First-principles data

HISS+SOC run on K2CdGeSe4, slab model of the (100) surface, about 8 Å thick (on the ordered crystal's own axes), with Te for the outermost Se finished: IP = 5.82 eV